Calculated properties

With r2SCAN, we obtain for cleavage along a (111) plane decorated with H interstitials in cubic copper (Fm-3m, cubic) (H coverage 2.01 atoms nm⁻² or 1 per 9 primitive 1×1 cells, no net cell charge, cleavage through a 2.06 Å interlayer gap, H on the relaxed free surface after separation) a H Bader charge of -0.30 e, a nearest H–Cu separation of 1.724 angstrom and a height h_H above the highest host surface atom of 0.92 angstrom.